1. BaSiSe3 (space group C2/m): LDA volume 26.7 Å³ per atom
2. In₂AlGa₃P₆ (space group P1, #1): r²SCAN+D3(BJ)-ATM (remark: doubtful: it includes the strain energy of another functional's geometry) InAl₂P₃–InGa₂P₃ mixing energy (Cc endmembers as reference) 1.292 meV/atom
3. SnSe₂ (space group P-4m2, #115): rev-vdW-DF2 crystallographic density Dx 5.058 g cm⁻³, avg. NN distance rNN 2.579 Å, a-axis length 3.935 Å, c-axis lattice parameter 5.866 Å, average distance from the Sn site to its 4 nearest neighbors 2.579 Å; vs experimental value: SnSe2 (trigonal, P-3m1): density 6.01 g/cm³
4. Mg₃BN₃ (space group P4/mmm, #123), P4/mmm symmetry prior to optimization: DD-RSH-CAM calculated band gap 1.87 eV
5. β-GaN, +1.5% [110]/[001] shear strain: PBEsol calculated band gap 1.67 eV; vs experimental value: unstrained GaN (zincblende, F-43m): band gap 3.23 eV (direct, modulated photoreflectance)
6. Cs₂KNaOI₂ (space group Immm, #71), biaxial ε∥ = -2.4%, (001) plane: B3LYP+SOC calculated band gap 3.24 eV
7. Fr₂MnCl₆ (space group Fm-3m, #225): HISS largest atomic spin magnetic moment 3.341 μ_B
8. Cu₂Al₃ (space group P-3m1, #164), lattice fixed to that of Ru₂Al₃: HSE06 (remark: without LO-TO splitting) ω_max(Γ) 349 cm-1
9. Rb₂V₂BrCl₅ (space group Amm2, #38): HSE06 (remark: not the ground state; doubtful: it includes the strain energy of another functional's geometry) RbVBr₃–RbVCl₃ mixing energy (P63/mmc endmembers as reference) 18.96 meV/atom
10. tetragonal WO₃ (space group P4/ncc, #130), +2% biaxial strain in (001), no Poisson relaxation: HISS largest normal-mode wavenumber at the simulation cell's Brillouin-zone center 1113 cm-1, ΔE vs. the undeformed cell 13.26 meV/atom, average in-plane stress (tensile positive) 9.294 GPa
11. Cs₂RbKClF₃ (space group Pm, #6): PBEsol static dielectric constant 8.0
12. LaYMo₂N₆ (space group Amm2, #38): PBEsol (remark: without LO-TO splitting) ω_max(Γ) 926 cm-1
13. Hf₄TaNbC₆ (space group C2/m, #12): PET-OMat-S (machine-learned potential) (remark: without LO-TO splitting) ω_max(Γ) 685 cm-1
14. B₂NP (space group I-42d, #122), biaxial ε∥ = -2.4%, (001) plane: B3PW91 calculated band gap 3.52 eV
15. Ti₂ZrNi₄Sb₄ (space group I-42m, #121), +3% [100]/[001] shear strain: PET-OMat-S (machine-learned potential) lowest Γ-point phonon frequency excluding acoustic modes (imaginary reported as negative) 91.58 cm-1
16. NbW3 (space group Immm): optB86b-vdW near-Fermi-level density of states (DOS, window half-width ≈ 0.2 eV) 0.397 states/eV per atom, Fermi-surface average of vF 7.764 10⁵ m/s
17. La₂N (space group P-3m1, #164): r²SCAN+rVV10 near-Fermi-level density of states (DOS, window half-width ≈ 0.2 eV) 0.817 states/eV per atom, Fermi-surface average of vF 3.532 10⁵ m/s
18. PbZnSe₂ (space group I-42d, #122): PBEsol formation energy -0.44 eV/atom
19. InGaAl₂Sb₄ (space group P-42m, #111): PET-OMat-S+D3(BJ) (machine-learned potential) formation energy -0.05 eV/atom
20. PtCuZn₄ (space group C2/m, #12): PBEsol bulk modulus 144 GPa
21. Zn₄S₃Se (space group P3m1, #156): HSE06 calculated minimum vertical band gap 2.763 eV
22. pyrite-type SnO2 (space group Pa-3), +0.5% uniaxial strain along [111]: r2SCAN ΔE vs. the undeformed cell 0.267 meV/atom, tension-positive uniaxial stress 1.551 GPa
23. Fe₂BiSbO₈ (space group Immm, #71), uniaxial strain ∥ [100]: +2.4%, transverse dimensions constant: SevenNet-0 (machine-learned potential) (remark: without LO-TO splitting) ω_max(Γ) 633 cm-1
24. Ca4CdCuO6 (space group C2/m): HSE03 calculated band gap 2.35 eV
25. RbBeCl3 (space group Cmc21), +1.6% uniaxial strain along [001]: r2SCAN static dielectric constant 5.4
26. thortveitite (Sc₂Si₂O₇): GW (G0W0 from PBE) calculated minimum vertical band gap 7.359 eV
27. Mg2ZnCdPt2O8 (space group Imm2), -0.5% uniaxial strain along [010]: PBEsol ΔE vs. the undeformed cell 0.197 meV/atom, tension-positive uniaxial stress -1.074 GPa
28. In₄GaP₂Sb₃ (space group R3m, #160): HSE06 formation energy -0.23 eV/atom
29. Zr₄InB₂Se (space group P-6m2, #187): SevenNet-0 (machine-learned potential) elastic stiffness coefficient c44 47.47 GPa, Poisson's ratio νH in the Hill approximation 0.323, speed of sound (longitudinal, polycrystalline) 5.147 km/s, isotropic aggregate VS 2.631 km/s, elastic Debye temperature θD 332.4 K
30. RbYF₄ (space group P4/mmm, #123): HSE06 calculated band gap 8.12 eV
31. Li₂SrBr₄ (space group C2/m, #12): r²SCAN+D3(BJ)-ATM mh* (harmonic average over directions) 1.301 m₀
32. PdPt3Se4 (space group C2/m): PBEsol volume 18.5 Å³ per atom